Simulation summary

| crystal | space group | case | method | net spin moment [μB/atom] | observed |
|---|---|---|---|---|---|
| FeMnNi2P2 | Pmn2_1, #31 | (001) biaxial strain, ε = +1% | DFT (PBEsol) | 0.49 | - |
| MoSbF | P-6m2 | on the lattice of MoAsF | MS2 | 0.05 | - |
| HgO14P4V2 | P-1, #2 | - | AM05 | 0.14 | - |
| MnTe (manganese(II) telluride) | P6_3/mmc, #194 | (0001) biaxial strain, ε = +3.6% | HSE06 hybrid DFT | 0.00 | - |
| AgAlCoTi | P4mm, #99 | - | LAK | 0.36 | - |
| Co2Ge (dicobalt germanide) | Pnma, #62 | (010) biaxial strain, ε = +2% | SCAN | 0.54 | - |
| rutile FeF2 | P42/mnm | +1.12% shear strain between [110] and [001] | DFT (PBE) | 0.00 | FeF2 (amorphous): saturation moment per atom 1.3 μB (film, approximate; saturated at high field, below 21 K, magnetization) |
| MgMnSe2 | P-4m2, #115 | at 1 gigapascals | r2SCAN meta-GGA | 0.00 | - |